Formula	Space group	measured	Theory	Result
ZrC	P63/mmc	ZrC (Fm-3m): density 6.7 g/cm³ (theoretical density)	PBE	volumetric mass density 5.561 g/cm3; mean nearest-neighbor separation 2.245 Å; mean nearest-neighbour (NN) distance of zirconium for a coordination number of 4 2.272 Å
HgCd3SeTe3	Cm	-	r²SCAN	volumetric mass density 6.149 g/cm3; mean nearest-neighbor separation 2.759 Å; lattice parameter a 16.91 Å; lattice parameter b 4.569 Å; lattice constant c 7.897 Å; β angle of the conventional unit cell 117.8 °
Sn6SiGeO16	Pmmm	-	LDA	volumetric mass density 6.703 g/cm3; mean nearest-neighbor separation 1.922 Å; lattice parameter a 6.188 Å; lattice parameter b 6.541 Å; lattice constant c 6.543 Å; mean nearest-neighbour (NN) distance of germanium for a coordination number of 6 1.909 Å
ReCrO6	P21/m	-	rev-vdW-DF2	volumetric mass density 5.883 g/cm3; mean nearest-neighbor separation 1.741 Å; lattice parameter a 3.819 Å; lattice parameter b 3.632 Å; lattice constant c 13.60 Å; β angle of the conventional unit cell 91.06 °
K3Ba	Fm-3m	-	PBEsol	volumetric mass density 1.556 g/cm3; mean nearest-neighbor separation 4.452 Å; lattice parameter a 10.28 Å; mean nearest-neighbour (NN) distance of potassium for a coordination number of 8 4.452 Å; mean nearest-neighbour (NN) distance of barium for a coordination number of 8 4.452 Å
Al8TaNb2Ti	Cm	-	PBEsol	volumetric mass density 5.523 g/cm3; mean nearest-neighbor separation 2.701 Å; lattice parameter a 7.816 Å; lattice parameter b 7.891 Å; lattice constant c 6.449 Å; β angle of the conventional unit cell 107.6 °
Pd3PtAl3Ge	R3	-	PBEsol	volumetric mass density 9.586 g/cm3; mean nearest-neighbor separation 2.569 Å; lattice parameter a 6.912 Å; lattice constant c 8.389 Å; mean nearest-neighbour (NN) distance of palladium for a coordination number of 7 2.611 Å; mean nearest-neighbour (NN) distance of platinum for a coordination number of 7 2.605 Å
Al10CuLiO16	P2/m	-	PBEsol	volumetric mass density 3.898 g/cm3; mean nearest-neighbor separation 1.836 Å; lattice parameter a 5.633 Å; lattice parameter b 5.670 Å; lattice constant c 7.952 Å; β angle of the conventional unit cell 90.09 °
SnSi5Ge2C4	Pm	-	r²SCAN	volumetric mass density 4.169 g/cm3; mean nearest-neighbor separation 1.984 Å; lattice parameter a 6.368 Å; lattice parameter b 3.298 Å; lattice constant c 8.588 Å; β angle of the conventional unit cell 92.32 °
Sr3BaF8	Pm-3m	-	PBEsol	volumetric mass density 4.554 g/cm3; mean nearest-neighbor separation 2.524 Å; lattice parameter a 5.861 Å; mean nearest-neighbour (NN) distance of barium for a coordination number of 8 2.606 Å; mean nearest-neighbour (NN) distance of strontium for a coordination number of 8 2.516 Å
CdZnSe2	P-4m2	-	PBE	volumetric mass density 5.247 g/cm3; mean nearest-neighbor separation 2.546 Å; mean nearest-neighbour (NN) distance of cadmium for a coordination number of 4 2.668 Å; mean nearest-neighbour (NN) distance of zinc for a coordination number of 4 2.505 Å
Al3In3SbP2As3	P31m	-	PBEsol	volumetric mass density 4.545 g/cm3; mean nearest-neighbor separation 2.490 Å; lattice parameter a 7.177 Å; lattice constant c 6.829 Å; mean nearest-neighbour (NN) distance of phosphorus for a coordination number of 4 2.453 Å; mean nearest-neighbour (NN) distance of antimony for a coordination number of 4 2.723 Å
Pd2PtNi3Ge2Si	Pm	-	PBEsol	volumetric mass density 10.59 g/cm3; mean nearest-neighbor separation 2.358 Å; lattice parameter a 6.232 Å; lattice parameter b 3.475 Å; lattice constant c 6.283 Å; β angle of the conventional unit cell 119.2 °
GaAlSc	Imma	-	PBEsol	volumetric mass density 4.555 g/cm3; mean nearest-neighbor separation 2.773 Å; lattice parameter a 5.251 Å; lattice parameter b 5.299 Å; lattice constant c 7.423 Å; mean nearest-neighbour (NN) distance of aluminum for a coordination number of 6 2.629 Å
SrBaH3NSe6	P-62c	-	r²SCAN	volumetric mass density 4.236 g/cm3; mean nearest-neighbor separation 1.903 Å; lattice parameter a 8.485 Å; lattice constant c 9.001 Å; mean nearest-neighbour (NN) distance of barium for a coordination number of 15 3.514 Å; mean nearest-neighbour (NN) distance of strontium for a coordination number of 15 3.504 Å
MoWSTe2Se	Pmn21	-	PBE+D3(BJ)	volumetric mass density 8.341 g/cm3; mean nearest-neighbor separation 2.548 Å; lattice parameter a 3.353 Å; lattice parameter b 13.33 Å; lattice constant c 5.755 Å; mean nearest-neighbour (NN) distance of selenium for a coordination number of 3 2.525 Å
In2AlGaSb4	Pm	-	PBEsol	volumetric mass density 5.329 g/cm3; mean nearest-neighbor separation 2.695 Å; lattice parameter a 7.340 Å; lattice parameter b 4.459 Å; lattice constant c 7.745 Å; β angle of the conventional unit cell 90.06 °
Al3ScY2N6	Pmmm	-	PBE	volumetric mass density 4.647 g/cm3; mean nearest-neighbor separation 2.226 Å; lattice parameter a 3.188 Å; lattice parameter b 4.527 Å; lattice constant c 9.600 Å; mean nearest-neighbour (NN) distance of scandium for a coordination number of 6 2.205 Å
Si8Ge3C3Sn2	P3m1	-	PBE	volumetric mass density 3.944 g/cm3; mean nearest-neighbor separation 2.202 Å; lattice parameter a 3.723 Å; lattice constant c 25.12 Å; mean nearest-neighbour (NN) distance of germanium for a coordination number of 4 2.322 Å; mean nearest-neighbour (NN) distance of carbon for a coordination number of 4 2.168 Å
Si3Ge	P-4m2	-	r²SCAN	volumetric mass density 3.127 g/cm3; mean nearest-neighbor separation 2.374 Å; mean nearest-neighbour (NN) distance of silicon for a coordination number of 4 2.377 Å; mean nearest-neighbour (NN) distance of germanium for a coordination number of 4 2.399 Å
Ge4Te3Se	R3m	-	PBEsol	volumetric mass density 6.163 g/cm3; mean nearest-neighbor separation 2.729 Å; lattice parameter a 8.225 Å; lattice constant c 10.38 Å; mean nearest-neighbour (NN) distance of tellurium for a coordination number of 6 2.950 Å; mean nearest-neighbour (NN) distance of selenium for a coordination number of 6 2.943 Å
Ta2SiC	P4/mmm	-	PBE	volumetric mass density 11.79 g/cm3; mean nearest-neighbor separation 2.415 Å; mean nearest-neighbour (NN) distance of carbon for a coordination number of 6 2.419 Å; mean nearest-neighbour (NN) distance of silicon for a coordination number of 6 2.419 Å
RuZrBa2O6	Fm-3m	-	PBEsol	volumetric mass density 6.881 g/cm3; mean nearest-neighbor separation 2.181 Å; lattice parameter a 8.160 Å; mean nearest-neighbour (NN) distance of barium for a coordination number of 12 2.885 Å
SnCs2GeCl6	P4/mmm	-	PBEsol	volumetric mass density 3.590 g/cm3; mean nearest-neighbor separation 2.863 Å; lattice parameter a 5.372 Å; lattice constant c 10.74 Å; mean nearest-neighbour (NN) distance of chlorine for a coordination number of 2 2.685 Å
In3PSbAs	Pmm2	-	r²SCAN	volumetric mass density 5.352 g/cm3; mean nearest-neighbor separation 2.631 Å; lattice parameter a 4.377 Å; lattice parameter b 13.14 Å; lattice constant c 6.174 Å; mean nearest-neighbour (NN) distance of arsenic for a coordination number of 4 2.649 Å
VTaTi2ZrN5	Imm2	-	PBE	volumetric mass density 7.898 g/cm3; mean nearest-neighbor separation 2.140 Å; lattice parameter a 3.075 Å; lattice parameter b 4.359 Å; lattice constant c 15.34 Å; mean nearest-neighbour (NN) distance of vanadium for a coordination number of 6 2.145 Å
Si2GeN4	P1	-	LDA	volumetric mass density 4.024 g/cm3; mean nearest-neighbor separation 1.735 Å; lattice parameter a 5.696 Å; lattice parameter b 7.843 Å; lattice constant c 7.875 Å; mean nearest-neighbour (NN) distance of germanium for a coordination number of 4 1.822 Å
Ga4InAlP3As3	P1	-	PBEsol	volumetric mass density 4.598 g/cm3; mean nearest-neighbor separation 2.401 Å; lattice parameter a 6.882 Å; lattice parameter b 6.884 Å; lattice constant c 6.887 Å; mean nearest-neighbour (NN) distance of indium for a coordination number of 4 2.561 Å
MgSiO3	R32	MgSiO3 (enstatite, Pbca): density 3.25 g/cm³	PBE	volumetric mass density 3.736 g/cm3; mean nearest-neighbor separation 1.856 Å; lattice parameter a 4.895 Å; lattice constant c 12.90 Å; mean nearest-neighbour (NN) distance of magnesium for a coordination number of 3 1.954 Å
Y2CaSe4	P2/m	Y2CaSe4 (Yb3Se4 type): density 4.47 g/cm³ (X-ray)	PBEsol	volumetric mass density 4.620 g/cm3; mean nearest-neighbor separation 2.834 Å; lattice parameter a 6.955 Å; lattice parameter b 4.079 Å; lattice constant c 7.108 Å; β angle of the conventional unit cell 108.0 °
AlGa5PN5	Cm	-	PBEsol	volumetric mass density 5.290 g/cm3; mean nearest-neighbor separation 1.971 Å; lattice parameter a 12.14 Å; lattice parameter b 3.272 Å; lattice constant c 7.817 Å; β angle of the conventional unit cell 105.4 °
Al4ScYN6	Pm	-	r²SCAN	volumetric mass density 4.255 g/cm3; mean nearest-neighbor separation 1.966 Å; lattice parameter a 5.397 Å; lattice parameter b 3.022 Å; lattice constant c 7.799 Å; β angle of the conventional unit cell 91.10 °